First-principles data

Within hybrid DFT (HSE06), an added S atom (bonded to 3 Al at 2.16 to 2.29 Å; 5.3 Å into the amorphous Al2O3 from the interface) at an O vacancy with added S (charge 0; 5.3 Å into the amorphous Al2O3 from the interface) in a stack of amorphous Al2O3 on amorphous InGaZnO4 (remark: one small model of the interface) is found to have an intrinsic-atomic-orbital (IAO) charge of S (ground state) of -0.40 e.
Within PBEsol ΔSCF on r²SCAN+rVV10 geometries, an In atom (in C2H6In; bonded to 2 C, and to 2 N of the surface) of the adsorbed product of the step N-H* + InMe3 → N-InMe2* + CH4 on Si(100)(2×1) with 0.5 ML NH2 and 0.5 ML H paired on each dimer, with NH2 confined to one side of the row (θ = 0.85 nm⁻²) (remark: not checked against measurements; the product may have lower forms) is found to have a core-level In 3d5/2 binding-energy shift (relative to In bonded to 3 C in gaseous InMe3) of -2.12 eV.
Within ωB97X-D3(BJ), gaseous Nb(CH3)2Cl2I is found to have a dipole moment of 0.89 D.
Within RPBE//r²SCAN+rVV10, the etch step CCl4(g) → CCl (on 3 Ta) + 3 Cl (each on 3 Ta) (CCl4 breaking its C-Cl bond) on bare θ-TaN(0001), ending in Ta (0.89 nm² cell) (remark: not checked against measurements; its electronic state is in doubt; the surface is metastable, as it has a lower form) is found to have a reaction energy (from the separated reactants to the product) of -9.09 eV.
Within r²SCAN-D4/SMD//B3LYP-D4, Si–N bond cleavage by aqueous HF2⁻ in the silicon nitride cluster model SiF3-N(SiH3)2 (plus 6 explicit H2O, etchant conc. 1 M, proceeding associatively) (remark: this method missed its lab check) is found to have a Gibbs energy of the reactant complex relative to the separated reactants (25 °C) of 30.6 kJ/mol, a Gibbs energy of the first intermediate relative to the separated reactants (adduct, 25 °C) of -23.7 kJ/mol, a Gibbs energy of the second transition state relative to the separated reactants (Si-F forms and H transfer, 25 °C) of 4.5 kJ/mol, a Gibbs energy of the second intermediate relative to the separated reactants (adduct, 25 °C) of -30.2 kJ/mol, a Gibbs energy of the third transition state relative to the separated reactants (2 H transfers, 25 °C) of -14.9 kJ/mol and a Gibbs energy of the third intermediate relative to the separated reactants (adduct, 25 °C) of -60.7 kJ/mol.
C substituting for B in c-boron nitride (total magnetic moment 1 μB for q = 0 and 0 μB for q = -1) was studied in HISS (remark: one charge is never the lowest (negative U); this method missed its lab check), where its transition level above valence band (0/-1) equals 5.51 eV and its transition level below conduction band (0/-1) equals 1.14 eV.
A defect pair of Fe substituting for Ga and In substituting for Ga in β-gallium(III) oxide (charge +1, spin 2, on the Ga site with 6 O at a mean 2.00 Å and the Ga site with 6 O at a mean 2.00 Å, about C1 symmetry, nucleus: O with 1 Fe at 1.82 Å, 1 Ga at 1.89 Å and 1 In at 2.17 Å, 1.82 Å from the atom with the most spin) was studied in hybrid DFT (HSE06) (remark: the ground state is unsure), where its net p spin on the atom (in its PAW sphere) equals 0.018 electrons.
A Zn atom (neighbours O at 1.94, 1.97, 2.02 and 2.08 Å; nearest metal In at 3.00 Å; 2.35 Å from the defect) at an O vacancy (charge +2; the missing O was bonded to 1 Ga and 3 Zn; nearest metals Zn at 2.4 Å, Zn at 2.5 Å, Zn at 2.6 Å, Ga at 2.7 Å and In at 3.1 Å) in amorphous In-Ga-Zn-O (In:Ga:Zn = 3:2:1) was studied in HSE06 on r²SCAN geometries (remark: such values missed their lab check; a learned potential made the glass), where its quadrupole coupling C_Q of ⁶⁷Zn equals 46.4 MHz and its field-gradient asymmetry η equals 0.19.
a Pca2_1 HfO2 (001) slab in vacuum (6 cation layers) (P along c, 1×2 supercell, 2 × (OH⁻ on the P+ face, H⁺ on the P− face), 1 Y_Hf and 1 H_i per 52 Å² cell, dopants in the surface cation layer of the P− face) was studied in r²SCAN on r²SCAN+rVV10 geometries (remark: the same calculation in r2SCAN+rVV10 missed its lab check; includes a rearrangement of a face with the dopants in the middle), where its segregation energy from the film's middle (negative if favorable) equals -1.537 eV per Y.
Within DD-PBE0 on HSE06 geometries, a defect pair of As substituting for N and Sc substituting for Ga in wurtzite gallium(III) nitride in P63mc (charge +2, spin 1, about Cs symmetry, nucleus: Sc with 4 N at 2.04 to 2.26 Å, 1 As at 2.52 Å and 3 Ga at 2.73 Å, part of the defect, 2.52 Å from the atom with the most spin) (remark: not checked against measurements) is found to have a quadrupole coupling eQVzz/h of ⁴⁵Sc of -17.4 MHz.
A Co atom (in C12H10Co2O6; bonded to 6 C and Co) of reacted dicobalt hexacarbonyl tert-butylacetylene (rearranged) on Mo(110)-(2×1) with 0.5 ML of O in threefold hollow sites (θ = 0.55 nm⁻²) was studied in PBEsol ΔSCF on r²SCAN+rVV10 geometries (remark: its lab check passed, but had no case like this; its calibration, in a metal, may not carry over; other products may be lower; less sure for a transition metal in a compound), where its core-level Co 2p3/2 binding energy (from the Fermi level, calibrated to one measured line) equals 780.53 eV.
An In atom (bonded to 5 O; to 6 O without the defect; 2.63 Å from the defect) at an O vacancy (charge 0; the missing O was bonded to 2 In and 2 Zn; nearest metals Zn at 1.4 Å, Zn at 1.5 Å, In at 2.4 Å, In at 2.6 Å and Zn at 3.6 Å) in amorphous In-Ga-Zn-O (In:Ga:Zn = 3:1:1) was studied in HSE06 on r²SCAN geometries (remark: such values missed their lab check, which had only other elements; a learned potential made the glass), where its quadrupole coupling C_Q of ¹¹⁵In equals 180 MHz.
Within G0W0@ωB97X-D3(BJ)//ωB97X-D3(BJ), gaseous SnH2Br (name: bromodihydridotin) (remark: not checked against measurements) is found to have a binding energy of occupied level 1 (counted from the highest, with levels of like energy grouped) of 8.8 eV, a binding energy of occupied level 2 (counted from the highest, with levels of like energy grouped) of 10.6 eV, a binding energy of occupied level 3 (counted from the highest, with levels of like energy grouped) of 10.8 eV, a binding energy of occupied level 4 (counted from the highest, with levels of like energy grouped) of 11.1 eV, a binding energy of occupied level 5 (counted from the highest, with levels of like energy grouped) of 11.9 eV and a binding energy of occupied level 6 (counted from the highest, with levels of like energy grouped) of 12.2 eV.
atomic N adsorbed on amorphous Si3N4 with 4.3 F and 4.3 NH per nm² (coverage 0.86 per nm²) was studied in r²SCAN+rVV10 (remark: one small patch, and a learned potential made the glass; the surface is metastable, as it has a lower form; a bond of the surface opens), where its shortest bond from adsorbate N to surface Si equals 1.70 Å and its shortest bond from adsorbate N to surface N equals 1.32 Å.
Within DFT (r2SCAN), Y segregated at the Σ9 (221)[1-10] symmetric tilt grain boundary in fcc Cu (area per solute atom of 0.77 nm²) (remark: only its sign was checked against measurements) is found to have a Rice-Wang change in the work of separation per solute atom (negative if embrittling) (solute at its most stable site on either fracture surface) of -0.64 eV and a change in the work of separation per area (solute at its most stable site on either fracture surface) of -0.13 J/m².
Within PBE0-D3(BJ)//ωB97X-D3(BJ), the gas-phase reaction TiCl3F + HF → TiCl2F2 + HCl (remark: the same calculation in ωB97M-V missed its lab check on transition metals' reaction enthalpies) is found to have a reaction enthalpy at 298 K of -22.0 kJ/mol.
Cleavage fracture on a (10-10) plane decorated with Sb_N substitutional defects in AlN (aluminum nitride) in P63mc (hexagonal wurtzite, antimony sheet concentration 1.62 atoms per nm² or 1 for every 4 primitive 2D cells, uncharged cell, split between atomic planes spaced 1.79 Å, each surface exposing both Al and N) was studied in r²SCAN+rVV10 on r²SCAN geometries (remark: not checked against measurements), where its change in the rigid work of separation per Sb atom (from the pure crystal's) equals -3.64 eV, its peak traction (in rigid separation, estimated at r2SCAN's peak opening) equals 40.1 GPa and its relative change in the peak traction (from the pure crystal's, estimated at r2SCAN's peak opening) equals -11.6 %.
Na_i at the core of the undissociated screw dislocation in Ge (germanium) in Fd-3m (Burgers vector 1/2⟨110⟩, line along ⟨110⟩, core structure: glide set, reconstructed with a double period, one defect per 16.1 Å of line) was studied in HSE06 on r²SCAN geometries (remark: not checked against measurements; an electronic state is unsure), where its most stable charge state (at the core, Fermi level 48% of the way up the gap) equals 1 e and its most stable charge state (in the bulk, Fermi level 48% of the way up the gap) equals 1 e.
A Ga atom (bonded to 4 O; 3.15 Å from the defect) at interstitial H (charge +1; as a hydroxyl; nearest metals Zn at 2.4 Å, Ga at 2.4 Å, Zn at 2.4 Å, Ga at 2.6 Å and Zn at 3.0 Å) in amorphous oxide of Ga and Zn in the atomic ratio 1:1 was studied in HSE06 on r²SCAN geometries (remark: such values missed their lab check; a learned potential made the glass), where its quadrupole coupling C_Q of ⁷¹Ga equals -10.6 MHz.
An O atom (bonded to 3 In; 2.93 Å from the defect) at an O vacancy holding one H (charge +1; as H on metal; the missing O was bonded to 1 In and 2 Zn; nearest metals Zn at 1.9 Å, Zn at 2.0 Å, In at 2.3 Å, Zn at 2.8 Å and Zn at 3.1 Å) in amorphous In-Ga-Zn-O (In:Ga:Zn = 5:1:6) was studied in HSE06 on r²SCAN geometries (remark: such values missed their lab check; a learned potential made the glass; includes a lasting rearrangement of the glass), where its quadrupole coupling C_Q of ¹⁷O equals 5.83 MHz.
Within DFT (r2SCAN), a Zn atom (bonded to 5 O; 3.85 Å from the defect) at an O vacancy holding two H (charge 0; as two H on metals; the missing O was bonded to 4 In; nearest metals In at 1.9 Å, In at 2.1 Å, In at 2.4 Å, In at 2.6 Å and In at 3.4 Å) in amorphous In-Zn oxide (In:Zn = 2:1) (remark: not checked against measurements; a learned potential made the glass; with the core hole its sign may differ) is found to have an initial-state Zn 1s binding-energy shift (relative to its element's mean in the defect-free film) of -0.15 eV and an initial-state Zn 1s binding-energy shift (relative to the same atom without the defect) of 0.03 eV.
Within DFT (r2SCAN), interstitial H at the Ga core of the 90° Shockley partial in GaSb in F-43m (Burgers vector 1/6⟨112⟩, line along ⟨110⟩, glide plane (111), core structure: glide set, with the double-period reconstruction, one defect per 17.3 Å of line) (remark: this method missed its lab check in Si; includes the potential of a charged line, which depends on the cell) is found to have a binding energy to the dislocation (positive if they attract, Fermi level 0.07 eV above the valence band) of 1.28 eV and a binding energy to the dislocation (positive if they attract, Fermi level 0.37 eV above the valence band) of 1.15 eV.
Within r²SCAN+rVV10, the clean Ru(10-10) surface after uptake of 17.4 H atoms/nm² (0.92 nm² slab cell) (remark: r2SCAN+rVV10's magnetism here may be an artefact) is found to have a number of broken back bonds in the cell of 0.
The reaction GeCl2(g) + Cl* → GeCl3* (insertion in a surface bond) at a surface Sn atom next to Ge on (2×1) phase of Cl-covered Ge(001) (in-plane supercell area 2.56 nm²) was studied in transition-state theory on r²SCAN+rVV10 (remark: not checked against measurements), where its log10 of the rate of crossing the barrier in s⁻¹ (from the gas at 1 Torr, per free site, 300 °C) equals 1.4, its log10 of the rate of crossing the barrier in s⁻¹ (from the gas at 1 Torr, per free site, 400 °C) equals 1.3, its log10 of the rate of crossing the barrier in s⁻¹ (from the gas at 1 Torr, per free site, 500 °C) equals 1.3, its log10 of the rate constant of crossing the barrier in s⁻¹ (from the adsorbed state, 300 °C) equals 9.8, its log10 of the rate constant of crossing the barrier in s⁻¹ (from the adsorbed state, 400 °C) equals 10.2 and its log10 of the rate constant of crossing the barrier in s⁻¹ (from the adsorbed state, 500 °C) equals 10.5.